Calculated properties

## amorphous In-Ga-Zn-O (In:Ga:Zn = 1:1:2), Zn atom (neighbours O at 1.88, 1.93 and 2.16 Å; H at 1.67 Å; nearest metal In at 3.00 Å; 1.67 Å from the defect) at interstitial H (charge -1; as H on metal; nearest metals Zn at 1.7 Å, Zn at 1.9 Å, In at 2.2 Å, Zn at 2.7 Å and Ga at 3.5 Å)
r2SCAN meta-GGA results
remark: not checked against measurements; a learned potential made the glass; usually not the lowest form at this charge; without the cell's charged background, about 0.2 eV higher per unit of positive charge; with the core hole its sign may differ
initial-state zinc 1s core-electron binding energy minus its mean value in the film without defects: 0.41 eV
defect-induced initial-state shift in the Zn 1s binding energy of the same atom: -0.46 eV

## bare Rh(111), C atom (bonded to 3 H and C) of intact adsorbed acetic acid, coverage 1.01 per nm²
RPBE ΔSCF on r2SCAN+rVV10 geometries results
remark: the hole is probably overscreened in this small cell; a charge-transfer final state, so the main line may lie higher
binding energy of the C 1s photoemission line (zero at the Fermi level, calibrated using one measured line): 285.89 eV